Computed values

InPd₂Y₂ (P4/mbm); r2SCAN; superconducting temperature at other mu star (0.10) 0.40 K; superconducting temperature at other mu star (0.16) 0.00 K